single adsorbed cobalt atom on (111)-oriented aluminum strained 1.5% in biaxial tension
functional: r2SCAN+rVV10
remark: functionals disagree on its spin
distance to the nearest Al atom (at the easiest hop's saddle): 2.40 Å
height above the clean surface's outermost atom (at the easiest hop's saddle): 1.69 Å
Bader charge (at the easiest hop's saddle): -1.18 e
magnitude of its Hirshfeld spin moment (at the easiest hop's saddle): 1.97 μB